Computed values

monoclinic (P21/c) ZrO2 with La on 6.25% of the cation sites and compensating vacancies on 1.56% of the O sites (clamped to the polar phase's (111) plane at +2% biaxial strain, in its own lowest orientation, one quasi-random Zr30La2O63 cell) was studied in r²SCAN+rVV10, where its effective coordination number of La equals 6.1, its mean bond length of La equals 2.376 Å, its effective coordination number of Zr equals 6.6, its mean bond length of Zr equals 2.140 Å, its effective coordination number of O equals 3.3 and its mean bond length of O equals 2.143 Å.